| Formula | Symmetry | Functional | Result |
|---|---|---|---|
| ZnCoTe3O8 | C2 | r²SCAN+U | modulus of rigidity 24.8 GPa; elastic modulus 64.1 GPa; Poisson ratio (ν) 0.29; mass density 5.51 g/cm3; bulk modulus 51.1 GPa; universal elastic anisotropy (AU) 0.86 |
| Y2RuSn | P4/mmm | r²SCAN | average Bader volume of Y 16.1 Å³; average Bader volume of Ru 27.0 Å³; average Bader volume of Sn 34.2 Å³ |